DFT results

Zr4Ir2N (Fd-3m), face: (1 0 0) | DFT-r2SCAN | E_surf of the energetically most favourable (100) termination 2.00 J/m2
tetragonal AgZn2InS4 (I-42m) | DFT (LDA) | atomic volume 20.7 Å³ per atom